F-terminated α-quartz SiO2(0001) (9.7 F/nm²), etch step (*O)SiF3 + CH3F(g) → *OCH3 + SiF4(g) (CH3F breaking the last Si-O back bond; once the site has reacted with 1 HF), 1.44 nm² cell
functional: r2SCAN+rVV10
remark: not checked against measurements
energy change on adsorption of the intact reactant (negative if bound): -0.29 eV